DFT results

[ωB97M-V//ωB97X-D3(BJ)] the gas-phase ion-pair formation e⁻ + Ti(NH2)2 → Ti(NH2)⁺ + NH2⁻ + e⁻ (remark: not checked against measurements): 0 K thermochemical limit for the reaction = 9.52 eV
[binary-encounter-Bethe (BEB) theory on Hartree-Fock orbitals with an ωB97M-V threshold] gaseous CF3C≡CH, name: 3,3,3-trifluoropropyne (remark: not checked against measurements): electron-impact TICS at 12 eV = 0.00348 Å², electron-impact TICS at 15 eV = 0.525 Å², electron-impact TICS at 20 eV = 1.42 Å², electron-impact TICS at 30 eV = 3.66 Å², electron-impact TICS at 50 eV = 6.24 Å², electron-impact TICS at 70 eV = 7.25 Å²